Relaxed structures from a DFT study of Hf on Al's site next to a vacancy of O in Al2O3 (R-3c)

They can include metastable forms and reference structures, such as a clean host or a free molecule. Learned potentials proposed many of the starting structures, and made any amorphous part.

A periodic cell (Al75HfO113, net moment 1 μB), relaxed in DD-r2SCAN (32.2% exact exchange):
189
Lattice="4.7188 10.8976 -4.2966 7.0782 -9.5354 -4.2966 -11.797 -1.3622 -4.2966" pbc="T T T"
O -0.724 -1.47 -11.817
O 1.625 0.104 -11.82
O -0.919 1.364 -11.819
Al -0.007 0.002 -10.981
Al 0.001 -2.716 -10.512
Al -2.363 1.362 -10.507
Al 2.354 1.352 -10.503
O -1.625 -5.333 -9.653
O -3.8 -4.086 -9.664
O 0.91 -4.075 -9.691
O -1.634 -2.83 -9.666
O 3.084 -2.839 -9.67
O -3.996 -1.251 -9.663
O 0.722 -1.25 -9.669
O 5.441 -1.253 -9.664
O -1.448 0.001 -9.668
O 3.27 -0.005 -9.668
O -3.999 1.251 -9.665
O 0.719 1.25 -9.672
O 5.431 1.254 -9.664
O -1.64 2.834 -9.672
O 3.066 2.831 -9.662
O -3.805 4.088 -9.667
O 0.902 4.082 -9.667
O -1.639 5.338 -9.67
Al -4.712 -5.448 -8.826
Al 0.015 -5.406 -8.795
Al -2.359 -1.359 -8.831
Al 2.36 -1.374 -8.833
Al 7.078 -1.359 -8.827
Al -4.717 2.726 -8.836
Al -0.007 2.719 -8.835
Al 4.689 2.712 -8.801
Al -2.363 6.809 -8.832
Al -4.726 -8.172 -8.358
Al -2.37 -4.083 -8.355
Al -4.719 -0.002 -8.354
Al 0.004 -0.003 -8.36
Al 4.717 -0.004 -8.356
Al 9.437 0.004 -8.353
Al -2.358 4.087 -8.358
Al -4.72 8.17 -8.357
Al 2.343 -4.12 -8.349
Al 2.344 4.089 -8.343
O -0.938 -9.555 -7.525
O -3.091 -8.291 -7.521
O -5.444 -6.699 -7.52
O -0.729 -6.72 -7.51
O -3.275 -5.451 -7.514
O -5.439 -4.195 -7.517
O -0.746 -4.181 -7.499
O 4.037 -4.183 -7.53
O -3.086 -2.611 -7.518
O 1.636 -2.606 -7.52
O 6.367 -2.605 -7.517
O -5.634 -1.365 -7.521
O -0.915 -1.359 -7.518
O 3.807 -1.36 -7.519
O 8.528 -1.357 -7.514
O -3.084 -0.107 -7.514
O 1.637 -0.109 -7.521
O 6.355 -0.107 -7.518
O -5.441 1.474 -7.513
O -0.718 1.468 -7.53
O 3.99 1.466 -7.514
O 8.716 1.47 -7.509
O -3.271 2.715 -7.532
O 1.443 2.721 -7.518
O 6.151 2.72 -7.498
O -5.44 3.975 -7.52
O -0.72 3.977 -7.524
O 3.969 3.971 -7.49
O 8.709 3.981 -7.519
O -7.801 5.564 -7.522
O -3.08 5.564 -7.53
O 1.629 5.565 -7.511
O -5.632 6.813 -7.526
O -0.915 6.807 -7.52
O -3.085 8.062 -7.52
Hf 2.176 -6.604 -6.906
Al -7.082 -6.809 -6.685
Al -2.379 -6.825 -6.676
Al -4.722 -2.724 -6.682
Al 0.007 -2.71 -6.68
Al 4.726 -2.715 -6.686
Al 9.447 -2.717 -6.678
Al -7.076 1.348 -6.697
Al -2.349 1.367 -6.691
Al 2.358 1.357 -6.681
Al 7.077 1.362 -6.679
Al -0.002 5.45 -6.681
Al 4.717 5.446 -6.679
Al -4.713 5.453 -6.684
Al -2.36 9.53 -6.683
Al 2.359 -9.535 -6.189
Al -4.724 -5.448 -6.205
Al -0.084 -5.401 -6.155
Al 4.769 -5.427 -6.22
Al -7.086 -1.374 -6.217
Al -2.361 -1.362 -6.209
Al 2.362 -1.362 -6.211
Al 7.083 -1.36 -6.206
Al -9.429 2.736 -6.202
Al -4.709 2.73 -6.222
Al 0.013 2.726 -6.216
Al 4.717 2.725 -6.194
Al -2.36 6.812 -6.208
Al 2.362 6.812 -6.198
Al 7.077 6.811 -6.201
O 5.638 -6.805 -5.374
O -1.682 -5.552 -5.355
O 7.812 -5.558 -5.364
O 3.106 -5.513 -5.356
O -8.718 -3.975 -5.371
O -4.004 -3.975 -5.367
O 0.711 -3.956 -5.352
O 5.455 -3.965 -5.366
O -6.17 -2.727 -5.374
O -1.453 -2.72 -5.364
O 3.276 -2.719 -5.369
O -8.721 -1.475 -5.375
O -3.998 -1.476 -5.373
O 0.723 -1.466 -5.371
O 5.445 -1.47 -5.371
O -6.37 0.1 -5.396
O -1.634 0.109 -5.372
O 3.083 0.108 -5.373
O -8.529 1.355 -5.375
O -3.811 1.369 -5.354
O 0.919 1.362 -5.373
O 5.631 1.361 -5.363
O -1.614 2.61 -5.4
O 3.084 2.611 -5.362
O -3.95 4.198 -5.426
O 0.735 4.2 -5.374
O 5.441 4.198 -5.364
O -1.426 5.458 -5.379
O 3.276 5.451 -5.361
O 0.73 6.707 -5.364
O 5.441 6.702 -5.369
O 3.082 8.288 -5.371
O 0.914 9.534 -5.367
O 3.066 -8.08 -5.333
O 0.823 -6.775 -5.267
O -6.325 2.625 -5.314
Al -2.321 4.096 -4.56
Al 4.708 -8.168 -4.538
Al -2.378 -4.072 -4.518
Al 2.357 -4.065 -4.515
Al -9.459 -0.016 -4.535
Al -4.732 -0.025 -4.544
Al 0.009 0.001 -4.537
Al 4.718 -0.002 -4.538
Al 2.365 4.085 -4.531
Al 4.718 8.176 -4.537
Al 2.348 -6.828 -4.055
Al -4.726 -2.735 -4.055
Al -0.009 -2.718 -4.051
Al 4.723 -2.723 -4.059
Al -7.143 1.327 -4.094
Al -2.333 1.352 -4.074
Al 2.36 1.361 -4.061
Al 0.024 5.464 -4.057
Al 4.722 5.453 -4.054
O -5.527 1.133 -3.262
O -2.939 2.869 -3.276
O 1.64 -5.335 -3.215
O -0.919 -4.087 -3.217
O 3.806 -4.076 -3.214
O -3.086 -2.831 -3.22
O 1.631 -2.83 -3.218
O -5.441 -1.282 -3.218
O 3.994 -1.253 -3.224
O -0.729 -1.247 -3.222
O -3.283 0.014 -3.219
O 1.448 -0.002 -3.225
O -0.706 1.25 -3.229
O 3.993 1.247 -3.229
O 1.65 2.836 -3.22
O -0.858 4.111 -3.219
O 3.819 4.087 -3.208
O 1.656 5.344 -3.217
Al -2.367 -1.356 -2.384
Al 2.356 -1.362 -2.385
Al 0.015 2.727 -2.392
Al -0.005 0 -1.914
O 0.909 -1.361 -1.078
O -1.641 -0.106 -1.076
O 0.718 1.471 -1.079

A periodic cell (Al75HfO113, charge -1, net moment 2 μB), relaxed in DD-r2SCAN (32.2% exact exchange):
189
Lattice="4.7188 10.8976 -4.2966 7.0782 -9.5354 -4.2966 -11.797 -1.3622 -4.2966" pbc="T T T"
O -0.724 -1.472 -11.816
O 1.622 0.097 -11.818
O -0.919 1.36 -11.817
Al -0.008 -0.003 -10.979
Al 0.006 -2.727 -10.503
Al -2.362 1.362 -10.509
Al 2.354 1.351 -10.503
O -3.794 -4.085 -9.664
O 0.912 -4.078 -9.691
O -1.631 -2.83 -9.666
O 3.089 -2.839 -9.664
O -3.993 -1.252 -9.665
O 0.722 -1.251 -9.666
O 5.441 -1.253 -9.663
O -1.447 -0.001 -9.666
O 3.268 -0.008 -9.667
O -3.995 1.248 -9.671
O 0.718 1.249 -9.669
O 5.427 1.253 -9.666
O -1.638 2.833 -9.669
O 3.06 2.826 -9.653
O -3.805 4.086 -9.665
O 0.9 4.084 -9.665
O -1.637 5.337 -9.665
O -1.612 -5.336 -9.65
Al 0.08 -5.467 -8.77
Al -4.707 -5.446 -8.824
Al -2.356 -1.364 -8.828
Al 2.363 -1.384 -8.831
Al 7.08 -1.352 -8.831
Al -4.716 2.721 -8.834
Al -0.007 2.719 -8.833
Al 4.694 2.718 -8.807
Al -2.364 6.807 -8.827
Al -4.73 -8.174 -8.357
Al -2.347 -4.096 -8.355
Al -4.716 -0.006 -8.362
Al 0.005 -0.003 -8.358
Al 4.717 0 -8.361
Al 9.438 0.005 -8.354
Al -2.362 4.087 -8.354
Al -4.721 8.164 -8.353
Al 2.32 -4.152 -8.273
Al 2.348 4.091 -8.347
O -0.945 -9.56 -7.527
O -3.106 -8.3 -7.513
O -5.447 -6.699 -7.518
O -0.789 -6.745 -7.523
O -3.282 -5.448 -7.511
O -5.439 -4.193 -7.516
O -0.75 -4.172 -7.484
O 4.074 -4.163 -7.534
O -3.084 -2.613 -7.52
O 1.632 -2.587 -7.51
O 6.376 -2.597 -7.516
O -5.632 -1.371 -7.53
O -0.916 -1.355 -7.515
O 3.81 -1.353 -7.516
O 8.533 -1.357 -7.514
O -3.083 -0.109 -7.515
O 1.638 -0.101 -7.521
O 6.358 -0.104 -7.521
O -5.436 1.462 -7.537
O -0.719 1.468 -7.528
O 3.992 1.469 -7.516
O 8.719 1.466 -7.507
O -3.27 2.712 -7.537
O 1.441 2.724 -7.517
O 6.154 2.726 -7.501
O -5.438 3.974 -7.525
O -0.721 3.978 -7.523
O 3.967 3.973 -7.488
O 8.713 3.975 -7.511
O -7.801 5.562 -7.524
O -3.08 5.564 -7.526
O 1.628 5.565 -7.513
O -5.631 6.81 -7.522
O -0.915 6.806 -7.52
O -3.084 8.062 -7.52
Hf 2.163 -6.551 -6.924
Al -7.085 -6.809 -6.684
Al -2.386 -6.828 -6.678
Al -4.719 -2.724 -6.684
Al 0.002 -2.709 -6.671
Al 4.734 -2.707 -6.685
Al 9.453 -2.722 -6.671
Al -7.075 1.345 -6.706
Al -2.354 1.369 -6.687
Al 2.359 1.362 -6.682
Al 7.077 1.368 -6.686
Al -4.713 5.448 -6.654
Al 4.719 5.448 -6.68
Al -0.001 5.451 -6.679
Al -2.358 9.533 -6.687
Al 2.351 -9.507 -6.205
Al -4.726 -5.446 -6.205
Al -0.063 -5.391 -6.168
Al 4.758 -5.422 -6.21
Al -7.088 -1.38 -6.22
Al -2.365 -1.358 -6.207
Al 2.358 -1.358 -6.21
Al 7.09 -1.36 -6.208
Al -9.42 2.734 -6.194
Al -4.724 2.726 -6.218
Al 0.011 2.729 -6.214
Al 4.72 2.727 -6.2
Al -2.364 6.811 -6.203
Al 2.363 6.815 -6.199
Al 7.077 6.811 -6.202
O 5.642 -6.804 -5.37
O -1.675 -5.551 -5.353
O 7.815 -5.559 -5.359
O -8.72 -3.975 -5.365
O -4.002 -3.975 -5.366
O 5.464 -3.958 -5.36
O -6.171 -2.735 -5.378
O -1.462 -2.707 -5.356
O 3.277 -2.711 -5.366
O -8.725 -1.482 -5.376
O -4.003 -1.475 -5.375
O 0.719 -1.452 -5.367
O 5.449 -1.466 -5.373
O -6.376 0.076 -5.412
O -1.639 0.114 -5.371
O 3.081 0.11 -5.374
O -8.547 1.335 -5.384
O -3.815 1.369 -5.359
O 0.917 1.365 -5.372
O 5.632 1.359 -5.372
O -6.385 2.571 -5.429
O -1.614 2.613 -5.4
O 3.083 2.61 -5.368
O -3.943 4.189 -5.433
O 0.738 4.202 -5.376
O 5.441 4.198 -5.367
O -1.42 5.459 -5.381
O 3.275 5.453 -5.364
O 0.732 6.711 -5.365
O 5.44 6.703 -5.368
O 3.081 8.29 -5.369
O 0.911 9.542 -5.372
O 3.072 -8.084 -5.329
O 0.823 -6.779 -5.265
O 3.142 -5.492 -5.298
O 0.693 -3.929 -5.322
Al -2.326 4.103 -4.553
Al 4.703 -8.167 -4.54
Al -2.373 -4.073 -4.521
Al 2.354 -4.062 -4.522
Al -9.46 -0.018 -4.534
Al -4.751 -0.02 -4.545
Al 0.001 0.009 -4.534
Al 4.718 0 -4.541
Al 2.367 4.086 -4.529
Al 4.718 8.174 -4.531
Al 2.358 -6.815 -4.083
Al -4.727 -2.735 -4.058
Al 4.723 -2.725 -4.058
Al -7.139 1.338 -4.097
Al -2.344 1.363 -4.069
Al 2.357 1.362 -4.062
Al 0.026 5.466 -4.054
Al 4.723 5.45 -4.053
Al -0.01 -2.712 -4.044
O -5.544 1.11 -3.281
O -2.928 2.88 -3.272
O 1.639 -5.331 -3.21
O -0.922 -4.082 -3.211
O 3.809 -4.063 -3.196
O -3.087 -2.83 -3.219
O 1.632 -2.823 -3.211
O -5.443 -1.294 -3.22
O 3.993 -1.253 -3.225
O -0.733 -1.244 -3.217
O -3.284 0.015 -3.223
O 1.446 0 -3.223
O 3.991 1.243 -3.24
O -0.71 1.252 -3.228
O 1.644 2.835 -3.224
O -0.847 4.115 -3.216
O 3.805 4.08 -3.232
O 1.656 5.346 -3.215
Al -2.376 -1.351 -2.383
Al 2.355 -1.361 -2.381
Al 0.013 2.731 -2.39
Al -0.007 0 -1.912
O 0.906 -1.362 -1.075
O -1.64 -0.105 -1.074
O 0.715 1.468 -1.077

A periodic cell (Al75HfO113, charge +1), relaxed in r2SCAN:
189
Lattice="4.7594 10.9914 -4.332 7.1392 -9.6175 -4.332 -11.8986 -1.3739 -4.332" pbc="T T T"
O -0.731 -1.483 -11.913
O 1.643 0.109 -11.918
O -0.924 1.377 -11.916
Al -0.004 0.004 -11.075
Al -0.007 -2.733 -10.597
Al -2.381 1.374 -10.587
Al 2.375 1.371 -10.59
O 0.916 -4.111 -9.754
O 3.301 0.002 -9.75
O 0.728 1.265 -9.752
O 3.105 2.866 -9.753
O -1.648 -5.381 -9.737
O -3.834 -4.12 -9.743
O -1.649 -2.857 -9.743
O 3.104 -2.867 -9.741
O -4.031 -1.26 -9.745
O 0.729 -1.258 -9.749
O 5.485 -1.262 -9.744
O -1.459 0.002 -9.748
O -4.033 1.265 -9.748
O 5.483 1.27 -9.749
O -1.656 2.86 -9.746
O -3.84 4.122 -9.745
O 0.914 4.119 -9.746
O -1.656 5.384 -9.743
Al -4.747 -5.493 -8.895
Al -0.011 -5.459 -8.9
Al -2.38 -1.368 -8.909
Al 2.378 -1.363 -8.91
Al 7.135 -1.377 -8.898
Al -4.759 2.749 -8.914
Al -0.006 2.745 -8.909
Al 4.741 2.745 -8.893
Al -2.385 6.868 -8.904
Al -4.761 -8.241 -8.421
Al -2.393 -4.111 -8.425
Al 2.349 -4.092 -8.427
Al -4.759 -0.003 -8.424
Al 0.002 0.002 -8.428
Al 4.759 0 -8.422
Al 9.517 -0.001 -8.417
Al -2.379 4.122 -8.421
Al 2.365 4.125 -8.409
Al -4.763 8.241 -8.423
O -0.938 -9.63 -7.588
O -3.107 -8.354 -7.586
O -5.487 -6.755 -7.579
O -0.696 -6.749 -7.567
O -3.294 -5.495 -7.577
O 4.027 -4.257 -7.571
O -5.483 -4.233 -7.576
O -0.733 -4.221 -7.568
O -3.11 -2.633 -7.579
O 1.643 -2.618 -7.58
O 6.409 -2.636 -7.578
O -5.683 -1.375 -7.583
O -0.924 -1.368 -7.582
O 3.837 -1.376 -7.584
O 8.596 -1.373 -7.576
O -3.112 -0.107 -7.577
O 1.652 -0.107 -7.585
O 6.409 -0.108 -7.581
O -5.49 1.487 -7.574
O -0.725 1.483 -7.589
O 4.029 1.487 -7.584
O 8.789 1.486 -7.578
O -3.304 2.746 -7.577
O 1.458 2.747 -7.581
O 6.209 2.755 -7.587
O -5.488 4.008 -7.569
O -0.729 4.01 -7.581
O 4.022 4.014 -7.58
O 8.791 4.015 -7.584
O -7.868 5.61 -7.58
O -3.116 5.597 -7.567
O 1.645 5.61 -7.571
O -5.685 6.871 -7.582
O -0.93 6.861 -7.577
O -3.115 8.126 -7.578
Hf 2.287 -6.726 -6.982
Al -7.142 1.354 -6.763
Al -2.37 1.376 -6.754
Al -7.138 -6.867 -6.737
Al -2.398 -6.879 -6.732
Al -4.762 -2.748 -6.738
Al 0.004 -2.72 -6.735
Al 4.758 -2.739 -6.737
Al 9.522 -2.741 -6.739
Al 2.381 1.374 -6.742
Al 7.137 1.376 -6.741
Al -4.768 5.502 -6.745
Al -0.003 5.493 -6.736
Al 4.76 5.497 -6.738
Al -2.385 9.61 -6.742
Al -7.146 -1.388 -6.265
Al -2.381 -1.378 -6.262
Al 2.385 -1.367 -6.258
Al 7.14 -1.371 -6.252
Al -4.755 2.74 -6.274
Al 0.011 2.747 -6.264
Al -9.517 2.756 -6.257
Al 4.757 2.751 -6.252
Al -2.382 6.87 -6.255
Al 2.383 -9.651 -6.233
Al -4.765 -5.494 -6.248
Al 4.833 -5.465 -6.234
Al -0.106 -5.425 -6.214
Al 2.379 6.867 -6.245
Al 7.14 6.87 -6.249
O 3.091 -8.145 -5.394
O 5.687 -6.868 -5.414
O 0.877 -6.816 -5.407
O -1.694 -5.597 -5.4
O 3.142 -5.576 -5.407
O 7.874 -5.606 -5.411
O -8.793 -4.012 -5.412
O -4.038 -4.011 -5.408
O 0.727 -4.001 -5.414
O 5.505 -3.994 -5.405
O -6.222 -2.75 -5.414
O -1.46 -2.748 -5.412
O 3.304 -2.745 -5.417
O -8.794 -1.488 -5.418
O -4.029 -1.495 -5.419
O 0.733 -1.485 -5.415
O 5.489 -1.482 -5.415
O -6.422 0.105 -5.436
O -1.643 0.104 -5.419
O 3.112 0.113 -5.42
O -8.599 1.374 -5.417
O -3.846 1.372 -5.39
O 0.928 1.373 -5.418
O 5.682 1.378 -5.416
O -1.638 2.629 -5.432
O 3.111 2.639 -5.414
O -4.035 4.199 -5.369
O 0.732 4.234 -5.413
O 5.489 4.234 -5.413
O -1.454 5.501 -5.414
O 3.304 5.494 -5.409
O 0.729 6.759 -5.407
O 5.489 6.756 -5.414
O 3.108 8.354 -5.414
O 0.924 9.607 -5.408
O -6.372 2.652 -5.344
Al 4.76 -8.247 -4.571
Al -2.4 -4.105 -4.553
Al 2.381 -4.099 -4.556
Al -9.538 -0.017 -4.577
Al -4.769 -0.042 -4.591
Al 0.02 -0.004 -4.575
Al 4.761 0.001 -4.579
Al -2.336 4.127 -4.591
Al 2.382 4.12 -4.575
Al 4.758 8.244 -4.577
Al 2.388 -6.874 -4.079
Al -4.769 -2.766 -4.085
Al -0.008 -2.743 -4.081
Al 4.766 -2.742 -4.084
Al -7.202 1.342 -4.131
Al -2.335 1.326 -4.122
Al 2.381 1.372 -4.096
Al 0.021 5.507 -4.086
Al 4.76 5.499 -4.087
O 1.654 -5.384 -3.256
O 1.463 -0.004 -3.253
O -5.565 1.15 -3.278
O -0.711 1.255 -3.255
O 4.027 1.257 -3.257
O -2.969 2.844 -3.275
O -0.924 -4.122 -3.247
O 3.839 -4.115 -3.245
O -3.113 -2.859 -3.245
O 1.647 -2.859 -3.248
O -5.488 -1.291 -3.246
O -0.732 -1.261 -3.249
O 4.029 -1.264 -3.249
O -3.312 0.003 -3.245
O 1.662 2.86 -3.249
O -0.89 4.14 -3.242
O 3.852 4.122 -3.233
O 1.665 5.387 -3.245
Al -2.379 -1.377 -2.404
Al 2.378 -1.375 -2.407
Al 0.017 2.742 -2.412
Al -0.002 -0.004 -1.926
O 0.919 -1.376 -1.086
O -1.655 -0.11 -1.086
O 0.726 1.484 -1.088

A periodic cell (Al75HfO113, net moment 1 μB), relaxed in r2SCAN:
189
Lattice="4.7594 10.9914 -4.332 7.1392 -9.6175 -4.332 -11.8986 -1.3739 -4.332" pbc="T T T"
O -0.73 -1.482 -11.915
O 1.64 0.105 -11.917
O -0.927 1.376 -11.917
Al -0.007 0.003 -11.074
Al 0 -2.739 -10.596
Al -2.384 1.374 -10.591
Al 2.374 1.364 -10.587
O 0.918 -4.109 -9.772
O 0.726 1.261 -9.752
O -1.654 2.859 -9.751
O -1.639 -5.378 -9.732
O -3.833 -4.121 -9.744
O -1.649 -2.854 -9.746
O 3.112 -2.864 -9.749
O -4.031 -1.262 -9.743
O 0.728 -1.261 -9.749
O 5.488 -1.263 -9.744
O -1.46 0.001 -9.748
O 3.299 -0.006 -9.747
O -4.033 1.261 -9.745
O 5.479 1.265 -9.744
O 3.093 2.855 -9.741
O -3.838 4.123 -9.747
O 0.91 4.117 -9.746
O -1.653 5.384 -9.749
Al -4.753 -5.496 -8.901
Al 0.018 -5.451 -8.864
Al -2.379 -1.371 -8.906
Al 2.38 -1.387 -8.907
Al 7.14 -1.37 -8.902
Al -4.757 2.749 -8.911
Al -0.007 2.742 -8.91
Al 4.73 2.734 -8.876
Al -2.383 6.867 -8.906
Al -4.767 -8.242 -8.425
Al 2.363 -4.159 -8.412
Al -2.391 -4.118 -8.423
Al -4.759 -0.002 -8.42
Al 0.004 -0.003 -8.427
Al 4.758 -0.004 -8.423
Al 9.519 0.004 -8.419
Al -2.379 4.123 -8.424
Al 2.365 4.124 -8.409
Al -4.761 8.24 -8.423
O -0.944 -9.636 -7.586
O -3.118 -8.363 -7.583
O -5.492 -6.757 -7.582
O -0.742 -6.78 -7.575
O -3.304 -5.497 -7.576
O -5.487 -4.232 -7.579
O -0.754 -4.215 -7.561
O 4.075 -4.218 -7.592
O -3.113 -2.633 -7.58
O 1.65 -2.629 -7.581
O 6.422 -2.628 -7.578
O -5.682 -1.377 -7.582
O -0.923 -1.37 -7.58
O 3.84 -1.372 -7.58
O 8.602 -1.369 -7.576
O -3.11 -0.108 -7.576
O 1.651 -0.111 -7.583
O 6.41 -0.108 -7.58
O -5.488 1.486 -7.574
O -0.724 1.481 -7.591
O 4.025 1.479 -7.576
O 8.791 1.483 -7.57
O -3.299 2.738 -7.595
O 1.455 2.744 -7.579
O 6.204 2.743 -7.56
O -5.487 4.009 -7.582
O -0.727 4.011 -7.586
O 4.004 4.005 -7.553
O 8.784 4.015 -7.582
O -7.868 5.613 -7.584
O -3.106 5.612 -7.592
O 1.644 5.613 -7.573
O -5.68 6.872 -7.588
O -0.923 6.866 -7.581
O -3.111 8.132 -7.582
Hf 2.192 -6.656 -6.964
Al -7.137 1.359 -6.754
Al -7.143 -6.868 -6.742
Al -2.401 -6.884 -6.733
Al -4.762 -2.748 -6.739
Al 0.006 -2.733 -6.736
Al 4.767 -2.738 -6.743
Al 9.529 -2.741 -6.735
Al -2.37 1.378 -6.748
Al 2.378 1.369 -6.738
Al 7.138 1.373 -6.735
Al -4.754 5.5 -6.74
Al -0.002 5.497 -6.738
Al 4.758 5.493 -6.736
Al -2.379 9.613 -6.74
Al -4.765 -5.495 -6.254
Al 4.808 -5.474 -6.27
Al -7.147 -1.386 -6.265
Al -2.381 -1.374 -6.258
Al 2.382 -1.374 -6.26
Al 7.144 -1.372 -6.255
Al 0.013 2.75 -6.265
Al -4.75 2.753 -6.27
Al -2.381 6.87 -6.257
Al 7.138 6.869 -6.25
Al 2.381 -9.614 -6.236
Al -0.083 -5.45 -6.207
Al 4.758 2.748 -6.242
Al -9.51 2.76 -6.249
Al 2.382 6.871 -6.247
O -3.983 4.233 -5.473
O 3.094 -8.148 -5.376
O 5.685 -6.863 -5.419
O -1.695 -5.601 -5.399
O 3.129 -5.562 -5.404
O 7.879 -5.606 -5.408
O -8.793 -4.009 -5.416
O -4.038 -4.009 -5.411
O 0.717 -3.989 -5.396
O 5.502 -4 -5.41
O -6.223 -2.751 -5.418
O -1.466 -2.742 -5.407
O 3.304 -2.743 -5.413
O -8.796 -1.488 -5.419
O -4.032 -1.489 -5.417
O 0.729 -1.479 -5.415
O 5.492 -1.483 -5.415
O -6.424 0.102 -5.439
O -1.649 0.111 -5.416
O 3.109 0.109 -5.417
O -8.602 1.367 -5.42
O -3.843 1.38 -5.4
O 0.927 1.374 -5.417
O 5.68 1.373 -5.407
O -6.377 2.65 -5.355
O -1.629 2.632 -5.443
O 3.111 2.633 -5.406
O 0.741 4.236 -5.418
O 5.488 4.234 -5.409
O -1.439 5.505 -5.424
O 3.304 5.497 -5.406
O 0.736 6.765 -5.408
O 5.488 6.759 -5.414
O 3.108 8.359 -5.415
O 0.922 9.617 -5.411
O 0.836 -6.838 -5.313
Al 4.749 -8.239 -4.577
Al -2.398 -4.108 -4.558
Al 2.376 -4.1 -4.555
Al -9.54 -0.015 -4.575
Al -4.772 -0.025 -4.584
Al 0.008 0.002 -4.576
Al 4.759 -0.002 -4.577
Al -2.343 4.131 -4.6
Al 2.385 4.12 -4.57
Al 4.759 8.246 -4.576
Al 2.368 -6.889 -4.088
Al -4.767 -2.757 -4.086
Al -0.01 -2.741 -4.082
Al 4.763 -2.747 -4.09
Al -7.204 1.341 -4.125
Al -2.355 1.364 -4.105
Al 2.38 1.373 -4.092
Al 0.024 5.51 -4.088
Al 4.763 5.5 -4.085
O 4.029 -1.264 -3.25
O 1.46 -0.002 -3.252
O -5.569 1.152 -3.286
O -0.714 1.261 -3.255
O 4.027 1.257 -3.255
O -2.973 2.893 -3.303
O 1.654 -5.382 -3.243
O -0.927 -4.122 -3.244
O 3.838 -4.112 -3.242
O -3.113 -2.855 -3.246
O 1.645 -2.854 -3.245
O -5.488 -1.289 -3.246
O -0.735 -1.258 -3.248
O -3.312 0.014 -3.245
O 1.664 2.861 -3.247
O -0.868 4.145 -3.246
O 3.853 4.123 -3.234
O 1.67 5.39 -3.243
Al -2.387 -1.368 -2.405
Al 2.376 -1.374 -2.407
Al 0.015 2.75 -2.413
Al -0.005 0 -1.927
O 0.917 -1.372 -1.087
O -1.655 -0.107 -1.085
O 0.724 1.484 -1.088
